Simulation summary

Task: estimate the r2SCAN+rVV10//rev-vdW-DF2 result for atomic F adsorbed on Mo(110) precovered with 7.1 C per nm² (1.12 nm² cell) (remark: the same calculation in rev-vdW-DF2 missed its lab check on clean surfaces; the surface itself rearranges; the layer has a lower arrangement that the search missed; the search may have missed a lower arrangement of the layer; may include a further rebuilding of the surface).
Answer: adsorption energy (negative if bound) -5.55 eV and change in adsorption energy from the clean surface (positive if weaker) -0.41 eV

Task: estimate the PBEsol on rescaled r2SCAN geometries (VASP) result for Bi substituting for Si at the (0001) single Shockley-type stacking fault, (3,1) in Zhdanov notation, in hexagonal SiC [P6₃mc, #186] (4H polytype, Zhdanov numbers counted towards the Si face, charge +1, relative to its hexagonal site in the bulk on the polar fault's lower-energy side) (remark: not checked against measurements; uncertain by about 0.005 eV from the potential step across the fault).
Answer: site energy (0.9 Å from the fault's middle towards the anion face, in cubic stacking) 0.072 eV, site energy (1.6 Å from the fault's middle towards the cation face, in hexagonal stacking) 0.073 eV and site energy (4.1 Å from the fault's middle towards the cation face, in hexagonal stacking) 0.074 eV

Q: What does r²SCAN give for cubic W [Im-3m, #229] (in tension along [110], other stresses relaxed) (remark: past the first instability in r2SCAN)?
A: The transverse strain (along [001], at 22.5% tensile strain) is -4.3 %, the transverse strain (along [001], at 25% tensile strain) is -4.9 %, the transverse strain (along [001], at 27.5% tensile strain) is -5.4 %, the transverse strain (along [001], at 30% tensile strain) is -6.0 %, the transverse strain (along [001], at 32.5% tensile strain) is -6.4 % and the transverse strain (along [001], at 35% tensile strain) is -7.0 %.

Task: estimate the HSE06 (partly with r2SCAN force constants) + T-matrix and Boltzmann transport result for Mo on Ga's site in wurtzite GaN [P63mc] (charge +3, no free-carrier scattering, averaged over directions) (remark: the same calculation in r2SCAN missed its lab check on dopants that give free carriers; the defect's scattering is probably a little low; from a small supercell, whose images affect the defect strongly).
Answer: lattice thermal conductivity at 300 K (1e17 defects/cm³) 238 W/(m K), lattice thermal conductivity at 300 K (1e18 defects/cm³) 233 W/(m K), lattice thermal conductivity at 300 K (1e19 defects/cm³) 203 W/(m K), lattice thermal conductivity at 300 K (1e20 defects/cm³) 124 W/(m K) and lattice thermal conductivity at 300 K (1e21 defects/cm³) 52.4 W/(m K)